Calculated properties

Formula	Symmetry	Functional	Remark	Mixing energy relative to Sr2HfTiO6 and Pb2HfTiO6 in the P4/mmm structure [meV per atom]
orthorhombic SrPbHfTiO6	Pmmm, No. 47	BLYP	doubtful: it includes the strain energy of another functional's geometry	-0.695